Simulation summary

At the r2SCAN+rVV10 level, Pca2₁ HfO₂ with 6.25% Gd on cation sites, compensated by vacancies on 1.56% of O sites ((001) layer under equibiaxial strain of -1%, one Hf₃₀Gd₂O₆₃ special quasi-random cell, domain-wall-free switching with interchange of spacer and polar sublayers) (remark: 4f levels left out) shows a V/N_cation at the transition state of 33.09 Å3 and a calculated bandgap (at the transition state) of 4.18 eV.

At the rev-vdW-DF2 level, the band of the N-H stretch of hydrogen-bonded NH2 bonded to Hf and Si (one mode per cell) at the reacting site after the step N-H* + HfI4 → N-HfI3* + HI on NH₂/NH-terminated β-Si₃N₄(0001) (6.0 NH₂ nm⁻², 6.0 NH nm⁻²) (cell area 1.5 nm²) (remark: the product may have lower forms) shows a mean length of the bonds involved in the stretch of 1.046 Å.

According to PBE0-D3(BJ) on r2SCAN+rVV10 geometries, the reaction As-Se + HF → As-F + H-Se of one molecule with one As-Se bond in amorphous As2Se3 (at one 2.4 Å bond picked as typical, with the attacked As bonded to 3 Se, and the leaving Se to 2 As at an angle of 106° to the bond) (remark: the same calculation in r2SCAN+rVV10 missed its lab check on reaction energies; a learned potential made the glass) has a ΔE_r with respect to the isolated gas molecule and the empty glass host (exothermic if < 0) of 0.52 eV.

According to PBEsol ΔSCF on r2SCAN+rVV10 geometries, a Ti atom (bonded to 4 Br, and to O and 2 Ru of the surface) of intact adsorbed TiBr4 on (2×2)-O_hcp/Ru(0001) at θ_O = 0.25 (surface coverage 0.99 nm⁻²) (remark: its lab check passed, but had no case like this; partly dissociated, with a bond stretched by over 18%; its calibration, in a metal, may not carry over; at best metastable, as a reacted form is lower; a bond of the surface opens; less sure for a transition metal in a compound) has a Ti 2p3/2 binding energy (referenced to the Fermi level, calibrated to one measured line) of 455.18 eV.

According to HSE06 on r2SCAN geometries, an In atom (bonded to 5 O; 3.72 Å from the defect) at an O vacancy (charge 0; the missing O was bonded to 1 In, 1 Ga and 1 Zn; nearest metals Zn at 1.5 Å, In at 1.6 Å, Ga at 2.6 Å, Ga at 3.3 Å and In at 3.7 Å) in amorphous phase of InGaZnO₄ (3 K/ps quench) (remark: such values missed their lab check, which had only other elements; a learned potential made the glass) has a ¹¹⁵In nuclear quadrupole coupling constant (C_Q) of 102 MHz.

According to optB88-vdW//rev-vdW-DF2, dissociation of adsorbed CHCHC into adsorbed CHC and CH on the Al-terminated (110) surface of D0₂₃ ZrAl₃ (remark: not checked against measurements) has a reaction energy relative to isolated adsorbed species, without coadsorbate interactions of 0.48 eV.

According to DFT-HSE06, Sn on Hf's site next to interstitial Cu in monoclinic HfO2 (P21/c) (charge 0, spin 1/2, about C1 symmetry, nucleus: O with 1 Cu at 2.03 Å and 3 Hf at 2.12 to 2.18 Å, 2.58 Å from the atom with the most spin) (remark: this charge is never the stable one) has a PAW-sphere p spin population of the atom of 0.063 electrons.

According to RPBE//rev-vdW-DF2, the reaction SiH3Cl* → SiH2Cl* + H* on Ru/Si-terminated CsCl-type RuSi(110) precovered with 3.1 PF3 per nm² (0.97 nm² cell) (remark: it may split as it lands) has an energy barrier for the surface reaction from the adsorbed initial state of 0.27 eV.

At the harmonic transition-state theory on r2SCAN+rVV10//rev-vdW-DF2 level, the reaction Mo(CH3)Cl3* + H* → MoCl3* + CH4* on Mo(111) (remark: the same calculation in rev-vdW-DF2 missed its lab check on barriers; only an estimate, as no saddle converged; further bonds break past the saddle) shows a log10 of the forward rate constant in s⁻¹ at 200 °C, per site at unit coverages of 4.0, a log10 of the forward rate constant in s⁻¹ at 300 °C, per site at unit coverages of 5.7, a log10 of the forward rate constant in s⁻¹ at 400 °C, per site at unit coverages of 7.0 and a log10 k_b (s⁻¹ per site, unit coverages) at 300 °C of 3.8.

At the RPBE on r2SCAN geometries level, interstitial niobium (Nbᵢ) diffusion in tetragonal tantalum nitride Ta₄N₅ (No. 87) (remark: not checked against measurements) shows a diffusion barrier along [001] of 4.94 eV, an upper bound on the migration barrier for three-dimensional diffusion of 5.01 eV and a dissolution energy of Nb at the rate-limiting saddle point (reference: bulk niobium) of 5.71 eV.

According to DFT-HSE06, N on O's site next to P on Si's site in ZrSiO4 (I41/amd) (in its lowest form at each charge) (remark: not checked against measurements) has a relaxation volume of the defect with charge 0 of -0.4 Å3, a slope of the defect formation energy versus biaxial strain in the (001) plane (tensile positive) for charge state 0 of -25 meV/%, a dE_f/dε for uniaxial stress ∥ [100] (ε > 0 in tension, q = 0, min. over orientations) of -17 meV/% and a strain derivative of the defect formation energy for uniaxial stress along [100] (tensile strain positive), charge state 0, maximum over defect orientations of -7 meV/%.

At the r2SCAN on HSE06 geometries level, the complex formed by an indium vacancy and a substitutional hafnium impurity at the indium site in bixbyite indium sesquioxide (charge -1, spin 1/2, on the In site with 6 O at a mean 2.18 Å and the In site with 6 O at a mean 2.19 Å, about C1 symmetry, nucleus: Hf with 6 O at 1.97 to 2.24 Å, part of the defect, 5.39 Å from the atom with the most spin) (remark: this charge is never the stable one) shows a N↑ − N↓ in the atom's Voronoi cell of 0.000 electrons.

According to r2SCAN+rVV10, the band of the C-O stretch of CO bonded to Ru (the higher in wavenumber of 2 such; one mode per cell) at the reacting site after the step Ru(dmbd)(CO)3 → Ru(dmbd)(CO)2* + CO (dmbd = 2,3-dimethylbutadiene) on hydroxylated (0001) surface of α-Al₂O₃ at a bridging OH coverage of 15.3 nm⁻² (cell area 1.4 nm²) (remark: not checked against measurements; the product may have lower forms) has an integrated IR absorption intensity per cell, polarised along the surface normal of 3.0 km/mol.

According to DFT-PBEsol, B diffusion along the coincidence interface of Mo(001) with TiN(001) (commensurate 8:9 interface supercell, rotated 45°, TiN strained -0.7%/-0.7%) (remark: the same calculation in r2SCAN missed its lab check; an idealized interface) has a barrier to interstitial diffusion of B along [010] of 1.50 eV and a barrier to interstitial diffusion of B along [1̄00] of 1.50 eV.

According to DFT-PBEsol, a kink in the step along [001] on the (110) surface of Ta (Im-3m) (unreconstructed, from the vicinal (10 5 -1) surface with kinks 8.2 Å apart and terraces 7.0 Å wide) has a reduction in kink energy due to relaxation of 23 meV and a number of extra broken bonds per kink relative to the straight step (3.41 Å cutoff) of 1.

At the DFT-r2SCAN level, the Ru-O pair (Ru on Rh's site and interstitial O) in Rh (Fm-3m) (108-site supercell, 1.91 Å apart, sharing no host neighbours, O beside 3 Rh) (remark: not checked against measurements) shows a binding energy E_b (positive values indicate an attractive interaction) of 0.140 eV.